Simulation summary

formula & case & method & remark & result \\
\hline
OH-terminated amorphous SiO₂ (4.1 OH nm⁻²) & reaction O-H* + Ru(chd)(CO)3 → O-Ru(CO)3(chd·H)* (Ru(chd)(CO)3 = tricarbonyl(1,3-cyclohexadiene)ruthenium) at a full inhibitor layer of bis(dimethylamino)dimethylsilane (bound by SiMe2(NMe2)2 + H* → SiC4H12N* + C2H7N; 2.1 per nm²), less one molecule per cell,, 1.45 nm² cell, gas at 10 Pa & transition-state theory on rev-vdW-DF2//r2SCAN+rVV10 & not checked against measurements; an unconfirmed saddle; one patch of a glass that a learned potential made; the product can fall back, so it assumes a further step that takes 1 s; the reference layer relaxed to a lower form; the slab has a lower form; with estimated vibrations & log10(r_net / s⁻¹) per site at 150 °C, competing reactions neglected -17.1; log10(r_net / s⁻¹) per site at 250 °C, competing reactions neglected -16.8; log10(r_net / s⁻¹) per site at 350 °C, competing reactions neglected -16.6 \\
amorphous Si₃N₄ with 4.3×10¹⁴ cm⁻² NH₂ and 4.3×10¹⁴ cm⁻² NH & reaction Mo(CO)6 → Mo(CO)5* + CO at a full inhibitor layer of butylamine (bound by BuNH2 → C4H11N*; 1.7 per nm²), 1.16 nm² cell, gas at 10 Pa & transition-state theory on rev-vdW-DF2//r2SCAN+rVV10 & not checked against measurements; its edge-sharing tetrahedra may be unusually reactive; one patch of a glass that a learned potential made; the reference layer relaxed to a lower form; the slab has a lower form; with estimated vibrations & log10(r_net / s⁻¹) per site at 150 °C, competing reactions neglected -7.9; log10(r_net / s⁻¹) per site at 250 °C, competing reactions neglected -6.4; log10(r_net / s⁻¹) per site at 350 °C, competing reactions neglected -5.4 \\
OH-terminated amorphous Al₂O₃ (7.2 OH nm⁻²) & reaction Ru(chd)(CO)3 → Ru(chd)(CO)2* + CO (Ru(chd)(CO)3 = tricarbonyl(1,3-cyclohexadiene)ruthenium), 1.11 nm² cell, gas at 10 Pa & transition-state theory on HSE06-D3(BJ)//r2SCAN+rVV10 & r2SCAN+rVV10 missed its lab check on sticking probabilities; one patch of a glass that a learned potential made; other bonds change too; the slab has a lower form & log10(r_net / s⁻¹) per site at 150 °C, competing reactions neglected -9.1; log10(r_net / s⁻¹) per site at 250 °C, competing reactions neglected -7.6; log10(r_net / s⁻¹) per site at 350 °C, competing reactions neglected -6.5; log10(r_net / s⁻¹) per site at 450 °C, competing reactions neglected -5.7 \\
OH-terminated amorphous HfO₂ (6.7 OH nm⁻²) & reaction O-H* + HfCp(NMe2)3 → O-Hf(C5H5)(NMe2)2* + HNMe2 (HfCp(NMe2)3 = (cyclopentadienyl)tris(dimethylamido)hafnium) at a full inhibitor layer of butylphosphonic acid (bound by BuPO3H2 + OH* → PC4H10O3* + H2O; 3.3 per nm²), less one molecule per cell,, 1.19 nm² cell, gas at 10 Pa & transition-state theory on r2SCAN+rVV10 & not checked against measurements; from a constrained structure, not a true saddle; one patch of a glass that a learned potential made; with estimated vibrations & log10(r_net / s⁻¹) per site at 150 °C, competing reactions neglected 4.1; log10(r_net / s⁻¹) per site at 250 °C, competing reactions neglected 2.6; log10(r_net / s⁻¹) per site at 350 °C, competing reactions neglected 1.0 \\
clean W(110) surface & reaction HfCp(NMe2)3 → C11H22HfN3* + H* (by C-H scission; HfCp(NMe2)3 = (cyclopentadienyl)tris(dimethylamido)hafnium) at a full inhibitor layer of butyl(dimethylamino)dimethylsilane (bound by SiMe2(nBu)(NMe2) → SiC8H20N* + ½ H2; 2.0 per nm²), 1.48 nm² cell, gas at 10 Pa & transition-state theory on rev-vdW-DF2//r2SCAN+rVV10 & not checked against measurements; a product has no bond to the surface, and might desorb; assumes that the H is carried off; with estimated vibrations & log10(r_net / s⁻¹) per site at 150 °C, competing reactions neglected -16.0; log10(r_net / s⁻¹) per site at 250 °C, competing reactions neglected -14.3; log10(r_net / s⁻¹) per site at 350 °C, competing reactions neglected -13.1 \\
clean Ru(0001) surface & reaction [C3H9OSi]* + Hf(NMe2)4 → NMe2* + [C3H9OSi]Hf(NMe2)3* (Hf(NMe2)4 = tetrakis(dimethylamido)hafnium) at a full inhibitor layer of methoxytrimethylsilane (bound by SiMe3(OMe) → SiC4H11O* + ½ H2; 2.5 per nm²), less one molecule per cell,, 1.57 nm² cell, gas at 10 Pa & transition-state theory on rev-vdW-DF2//r2SCAN+rVV10 & not checked against measurements; from a constrained structure, not a true saddle; the product can fall back, so it assumes a further step that takes 1 s; with estimated vibrations & log10(r_net / s⁻¹) per site at 150 °C, competing reactions neglected -12.6; log10(r_net / s⁻¹) per site at 250 °C, competing reactions neglected -14.0; log10(r_net / s⁻¹) per site at 350 °C, competing reactions neglected -15.0 \\
O-terminated TiN(111) with 1 ML O on the sites of the next N layer and H on 1/3 of the O atoms & reaction O-H* + MoO2Cl2 → O-MoO2Cl* + HCl at a full inhibitor layer of trimethoxy(propyl)silane (bound by Si(nPr)(OMe)3 + H* → SiC5H13O2* + CH4O; 1.8 per nm²), 1.62 nm² cell, gas at 10 Pa & transition-state theory on rev-vdW-DF2//r2SCAN+rVV10 & not checked against measurements; from a constrained structure, not a true saddle; other bonds change too; the adsorbed precursor is ionized, so this holds only at about one per cell; the products lie above the transition state; with estimated vibrations & log10(r_net / s⁻¹) per site at 250 °C, competing reactions neglected -0.3; log10(r_net / s⁻¹) per site at 400 °C, competing reactions neglected -0.4; log10(r_net / s⁻¹) per site at 550 °C, competing reactions neglected -0.4 \\